compound & space group & system & method & mean density of states in a window of roughly ±0.2 eV centred on EF [states/eV per atom] & spin polarisation of the electronic states near the Fermi level [%] & highest spin magnetic moment among all atomic sites [Bohr magnetons] \\
\hline
NbMoO5 & #38 & P = 8 GPa & DFT (PBE) & 0.259 & 14.11 & 0.295 \\